ordered W0.5Mo0.5S0.25Se1.75 (space group Cm, monoclinic), neutral Li_{i} defect, 24-atom supercell
functional: PBE+D3(BJ)
calculated maximum gap around the Fermi energy: 0.773 eV
calculated highest occupied to lowest unoccupied eigenvalue gap: 0.000 eV

Se (space group P3121), neutral Se vacancy, 27-atom cell
functional: r2SCAN meta-GGA
calculated maximum gap around the Fermi energy: 0.376 eV
calculated highest occupied to lowest unoccupied eigenvalue gap: 0.000 eV
measured: undoped Se (P3121): band gap = 1.79 eV